DFT results

- In3GaN4 (Cm): HSE (remark: or more) smallest HSE06 direct gap between the first and second conduction bands near the band edge 3 eV